Simulation summary

crystal & symmetry & case & theory & remark & separation of the titanium–aluminum neighbours most extended by the load when sheared to 17.5% strain [angstrom] & separation of the titanium–aluminum neighbours most extended by the load when sheared to 21% strain [angstrom] & separation of the titanium–aluminum neighbours most extended by the load when sheared to 22.5% strain [angstrom] & separation of the titanium–aluminum neighbours most extended by the load when sheared to 24.5% strain [angstrom] & separation of the titanium–aluminum neighbours most extended by the load when sheared to 28% strain [angstrom] \\
\hline
TiAl & P4/mmm & L10 structure, in shear on (110) along [1-10], other stresses relaxed & r2SCAN meta-GGA & run without spin, though a magnetic state lies lower at the highest stress & 2.999 & 3.037 & 3.054 & 3.078 & 3.128 \\